Computed values

gaseous NbCl5(OMe2)⁻, doublet, anion of: pentachloro(dimethyl ether)niobium
functional: ωB97X-D3(BJ)
maximum Cl–Nb–O valence angle: 179 °

bare p(2×2)-reconstructed Si0.5Ge0.5(100) surface with buckled dimers, one impact of a neutral 35 eV Ar atom, incident along the normal, on a line that passes 0.80 Å from Ge at the top and 1.81 Å from Ge 1.5 Å below the top, slab at 0 K, at the moment of the greatest force on the projectile
functional: r2SCAN+rVV10 on r2SCAN geometries
remark: not checked against measurements; one trajectory, not a mean
system potential energy measured from that of the unperturbed target and the free projectile: 15.48 eV

amorphous In-Ga oxide (In:Ga = 1:5), O atom (neighbours Ga at 1.94 Å (which has 3 O), Ga at 1.94 Å (5 O), In at 2.12 Å (6 O); 3.54 Å from the defect) at an O vacancy (charge 0; the missing O was bonded to 3 Ga; nearest metals Ga at 1.9 Å, Ga at 2.2 Å, Ga at 2.4 Å, Ga at 2.6 Å and Ga at 3.9 Å), 1 eV broadening, energy scale calibrated to ZnO's measured peak
functional: r2SCAN with a full core hole
remark: not checked against measurements; a learned potential made the glass
O K-edge absorption intensity at the top of peak 1 of 3 (as a cross section): 0.86 Mb
σ_peak (O K-edge, 2nd of 3 peaks): 0.76 Mb
σ_abs at the 3rd of 3 O K-edge peaks: 0.90 Mb

a Ge dangling bond (backed by two Si and one Ge) with added F near the interface of SiO2 on relaxed Si0.75Ge0.25(001), 0.9 Å into the Si0.75Ge0.25 from interface 1
functional: HSE
remark: one site in one model; the site was built around H, so may be tight; a lower structure may be missing; not checked against measurements
passivation reaction energy Er (products minus reactants) using F2 molecules as the reference, with the Fermi level halfway between the Si0.75Ge0.25 band edges: -4.04 eV
ΔE_pass for HF → 1/2 H2 passivation (exothermic < 0), EF at midgap of Si0.75Ge0.25: -1.14 eV

the aqueous equilibrium [La(C2H3O2)(H2O)8]²⁺ + C2H3O2⁻ ⇌ [La(C2H3O2)2(H2O)5]⁺ + 3 H2O, ligand, in any protonation state: acetate
functional: ωB97M-V/SMD//B3LYP-D4 with 12 explicit outer waters
remark: this method missed its lab check; the method's mean absolute error on like measurements is 2.5 log units
common logarithm of the equilibrium binding constant at 25 °C: 3.3
standard Gibbs free energy of reaction at 25 °C: -18.6 kJ mol⁻¹

SiH3Cl adsorbed on Co/Si-terminated CoSi(100) precovered with 13.7 Si per nm², 1.17 nm² cell
functional: rev-vdW-DF2
intramolecular Si–H bond length of the adsorbed species: 1.49 Å
intramolecular Si–Cl bond length of the adsorbed species: 2.08 Å

Ti_Mo in free-standing monolayer Janus 2H-MoSSe
functional: HSE
remark: the spin is unsure; may be a broken-symmetry spin state; such sites, shapes and spins missed their lab check
μ_spin, net, at charge +1: 1 μB
μ_spin, net, at charge 0: 0.0 μB

monoclinic gallium oxide, nitrogen-lithium pair (N_{O}–Li_{Ga}), charge 0, spin 1/2, on the O site with 3 Ga at a mean 1.91 Å and the Ga site with 6 O at a mean 2.00 Å, about C1 symmetry, nucleus: O with 3 Ga at 1.83 to 1.94 Å, 2.83 Å from the atom with the most spin
functional: HSE
smallest-magnitude principal value of the ¹⁷O hyperfine tensor: -3.41 MHz
¹⁷O principal hyperfine coupling constant (middle by magnitude): -3.47 MHz
¹⁷O HFC principal value Aii (greatest in magnitude): -13.2 MHz
core-polarisation term of the isotropic ¹⁷O HFCC: 2.35 MHz

electron-impact fragmentation of AlCl2(OCH2CF3) gas into a rearranged AlCl(OCH2CF3)⁺ cation and the atomic anion Cl⁻
functional: CCSD(T)//ωB97X-D3(BJ)
remark: not checked against measurements
thermochemical threshold Eth(0 K): 8.23 eV

yttrium and germanium co-doped monoclinic HfO2 (P21/c) on 12.5% and 6.25% of cation sites respectively, with 3.12% of O sites vacant for charge compensation, stress-free, one quasi-random Hf26Y4Ge2O62 cell
functional: r2SCAN+rVV10
⟨Z*⟩ of Y: 3.94 e
⟨Z*⟩ of Hf: 5.05 e
⟨Z*⟩ of Ge: 4.16 e
⟨Z*⟩ of O: -2.51 e

beta-silicon nitride, iridium atom occupying a silicon lattice site, charge -1, spin 1, about Cs symmetry, nucleus: Ir with 5 N at 1.94 to 2.51 Å, part of the defect and with the most spin
functional: HSE
remark: transition-metal guests' couplings missed their lab check; the ground state is unsure; the orbital term is left out, and may be large; the isotropic part lacks core polarization; in a test radical the isotropic part was over 25% off the all-electron value
anisotropic ¹⁹³Ir hyperfine constant b (A∥ = a + 2b): -22.5 MHz

molybdenite (molybdenum disulfide) (No. 194), hydrogen-vacancy pair (H_{i}–V_{Mo}), 2H polytype, at the measured lattice, charge -3, Cs symmetry
functional: GGA-PBEsol
remark: the structure may be metastable in r2SCAN
bond length r(H–S) in the defect centre: 1.377 Å

gaseous iPr, name: isopropyl radical
functional: G0W0@ωB97X-D3(BJ)//ωB97X-D3(BJ)
remark: not checked against measurements
binding energy of occupied level 7, counted from the highest, with levels of like energy grouped: 14.6 eV
binding energy of occupied level 8, counted from the highest, with levels of like energy grouped: 15.2 eV
binding energy of occupied level 9, counted from the highest, with levels of like energy grouped: 15.8 eV
binding energy of occupied level 10, counted from the highest, with levels of like energy grouped: 18.7 eV
binding energy of occupied level 11, counted from the highest, with levels of like energy grouped: 19.3 eV
binding energy of occupied level 12, counted from the highest, with levels of like energy grouped: 22.7 eV

MoI4* dissociation into MoI3* and I* on Si-terminated Mo3Si(110) with 14.8 preadsorbed H atoms per nm², 1.35 nm² cell
functional: rev-vdW-DF2
remark: this method missed its lab check on clean surfaces' barriers; the layer rearranges into a higher form than its reference, and a lower one may exist; an adsorbed state may be short-lived
activation energy from the adsorbed reactant: 0.62 eV

elementary step SiF3N(CH3)2* → N(CH3)2* + SiF3* over Si/Ti-terminated C54-TiSi2(131) with lattice axes ordered a < b < c
functional: rev-vdW-DF2
remark: this method missed its lab check; DFT didn't follow the whole path
activation energy from the adsorbed reactant: 0.25 eV
transition-state energy referenced to the vapor-phase reactant: -0.84 eV

bare monoclinic HfO2(-111), etch step *HfBr + HBr(g) → *HfBr-Br + H (on 1 O), where Br is shared with Hf (HBr splitting its H-Br bond; once the site has reacted with 1 HBr), 1.31 nm² cell
functional: ωB97M-V//r2SCAN+rVV10
remark: not checked against measurements; the saddle may be that of another motion
activation energy from an intermediate: 0.30 eV
transition state energy with respect to the separated reactants: -0.39 eV

oxygen vacancy close to the interface between amorphous SiO2 and (-201) β-Ga2O3, 5.1 Å into the amorphous SiO2 from interface 1, total charge 0, reaction: Si-Si + a free H atom → Si• + H-Si, or a bridge of H
functional: RPBE
remark: one path at one site in one model; not checked against measurements
activation energy for the reverse reaction, Ea,r: 1.19 eV

4H-silicon carbide, vacancy-aluminum pair (V_{Si}–Al_{Si}), on the hexagonal site of Si and the quasi-cubic site of Si, net spin 2 μB at charge -1 and 3 μB at charge -2
functional: HISS
remark: the same atoms are lower as another defect; the spin is unsure; may be a broken-symmetry spin state; the pair isn't bound at some charges; such barriers missed their lab check, and real ones can be far lower
electron capture barrier Eb (classical, CCD, initial charge state q = -1): 1.64 eV
ΔEb for e⁻ capture (Marcus), initial charge state -1: 1.48 eV

reaction AlH(CH3)2* → AlH(CH3)* + CH3* on Al-terminated RuAl(100) precovered with 2.5 acac per nm², 1.61 nm² cell, acac: acetylacetonate
functional: r2SCAN+rVV10//rev-vdW-DF2
remark: the same calculation in rev-vdW-DF2 missed its lab check on clean surfaces' barriers; the layer rearranges into a higher form than its reference, and a lower one may exist
activation energy from the adsorbed reactant: 1.31 eV
reverse activation energy relative to the separately adsorbed products: 1.97 eV
transition-state energy referenced to the vapor-phase reactant: -0.64 eV

MgAl2O4 with an amorphous structure, one H2O molecule, at one cell's bottleneck, centred 1.65 Å from the nearest atom of the undisturbed glass, closest contact H to O 1.27 Å, at the transition state
functional: r2SCAN+rVV10
remark: a learned potential made the glass; bonds of the glass change; for the intact gas, which may also react with the glass; the gas reacts beyond the saddle
largest harmonic wavenumber of the guest species with the host immobilized: 3310 cm⁻¹
2nd highest harmonic frequency of the guest (host atoms fixed): 1910 cm⁻¹
3rd highest harmonic frequency of the guest (host atoms fixed): 1480 cm⁻¹
rigid-host harmonic frequency ω of guest mode 4 (in descending order of frequency): 1360 cm⁻¹
rigid-host harmonic frequency ω of guest mode 5 (in descending order of frequency): 990 cm⁻¹
rigid-host harmonic frequency ω of guest mode 6 (in descending order of frequency): 840 cm⁻¹

H elimination from adsorbed SiHF2 to adsorbed SiF2 on Si-terminated ZrSi2(021) (lattice axes c < a < b)
functional: harmonic transition-state theory on RPBE//rev-vdW-DF2
lg(k_fwd/s⁻¹) at 200 °C: 5.9
lg(k_fwd/s⁻¹) at 300 °C: 7.1
lg(k_fwd/s⁻¹) at 400 °C: 8.0
lg(k_rev/s⁻¹) at 300 °C, site-normalised, unit coverages: 3.1

amorphous In-Ga-Zn-O (In:Ga:Zn = 3:1:1), In atom (neighbours O at 2.10, 2.11, 2.20 and 2.21 Å; H at 1.82 Å; nearest metal In at 3.24 Å; 1.82 Å from the defect) at an O vacancy with one H 3.9 Å away (charge +1; as H on metal; the missing O was bonded to 1 In and 3 Zn; the metals nearest to the vacant site are Zn at 2.0 Å, Zn at 2.1 Å, Zn at 2.4 Å, In at 2.5 Å and In at 3.0 Å)
functional: LAK ΔSCF on r2SCAN geometries
remark: not checked against measurements; a learned potential made the glass; without the cell's charged background, about 0.2 eV higher per unit of positive charge
ΔBE(In 3d) relative to the In mean in the defect-free film: 0.22 eV

O vacancy near the o-HfO2(100)/a-Al2O3 interface, 0.7 Å into the amorphous Al2O3 from interface 1, total charge 0, reaction: the O vacancy + H2 → 2 H on its cations
functional: HSE
remark: one path at one site in one model; may include a change elsewhere in the stack; not checked against measurements
EFS − E(site⁰) − E(H2, gas): -1.12 eV

rearranged form of amorphous Al2O3 with F, one impact of a neutral 50 eV Ar atom, incident along the normal, aimed at a point 0.1 Å from the highest Al atom, on a line that passes 0.84 Å from F 1.3 Å above the top and 0.10 Å from Al at the top, slab at 0 K, depths below the host's highest atom, negative above it
functional: r2SCAN molecular dynamics
remark: one trajectory, not a mean; a learned potential made the glass
Ek(slab) after 36.5 fs: 34.22 eV
Ek(slab) after 51.8 fs: 26.75 eV
Ek(slab) after 70.7 fs: 21.69 eV
Ek(slab) after 116 fs: 20.16 eV
Ek(slab) after 138 fs: 17.19 eV
Ek(slab) after 178.2 fs: 16.10 eV